Calculated properties

When rhombohedral ordered ZnSe<sub>0.6</sub>Te<sub>0.4</sub> [R3m] is calculated with r2SCAN, the frequency of the lowest Γ-point optical mode (negative values denote imaginary frequencies) is 32.91 cm-1, the Tr(κ<sub>L</sub>)/3 at 300 K is 10.01 W/(m K), the κ<sub>L</sub> (⊥ c, 300 K) is 10.96 W/(m K) and the isotopically pure lattice thermal conductivity κ<sub>pure</sub> at 300 K, averaged over x, y and z is 10.47 W/(m K).
We ran PBEsol on tetragonal Pb<sub>2</sub>FeO<sub>2</sub>F<sub>2</sub> [I4/mmm] and found that its volume per atom is 14.9 A^3/atom.